First-principles data

At the r2SCAN ΔSCF on r2SCAN+rVV10 geometries level, a C atom (bonded to 3 H and B) of intact adsorbed BMe3 on pristine TiN (100) facet (surface coverage 0.86 nm⁻²) (remark: not checked against measurements) shows an initial-state part of the C 1s shift (relative to C bonded to 3 H and B in gaseous BMe3, after adding the adsorbate-free surface's work function) of -0.05 eV. At the r2SCAN ΔSCF on r2SCAN+rVV10 geometries level, a C atom (in CH3Zn; bonded to 3 H and Zn) of reacted ZnMe2 (split into CH3Zn (on Mo) and CH3 (on Mo)) on bare Mo(110) (coverage 0.89 per nm²) (remark: not checked against measurements; other products may be lower) shows an initial-state part of the C 1s shift (relative to C bonded to 3 H and Zn in gaseous ZnMe2, after adding the adsorbate-free surface's work function) of 0.24 eV. At the r2SCAN ΔSCF level, the C$_{O}$-Nb$_{Zr}$ complex in baddeleyite (ZrO$_2$) (charge -1, on the O site with 4 Zr at 2.15 to 2.27 Å, atom: C with 1 Nb at 1.93 Å and 3 Zr at 2.20 to 2.28 Å, part of the defect) (remark: such values missed their lab check) shows a C 1s BE shift due to initial-state effects, relative to the C_i defect at q = +4 of -9.59 eV.